Crystal; System; Functional; Remark; Ionisation energy (face near the dopants) [eV]; Ionisation energy (far face) [eV]; Electron affinity (face near the dopants) [eV]; Electron affinity (far face) [eV]; Theoretical band gap (counting any surface states) [eV]
a free-standing (100) film of 6 cation layers cut from β (C2/m) Ga2O3; indexed on a 12.2 × 3.0 × 5.8 Å cell, 2×1 cell, bare, doped with 2 Mg for Ga and 1 O vacancy per 35 Å² cell, dopants in the second cation layer; one-shot HSE06 on r2SCAN+rVV10 orbitals and geometries; "not checked against measurements; the k-mesh can miss a band edge"; 7.73; 8.18; 3.89; 4.34; 3.84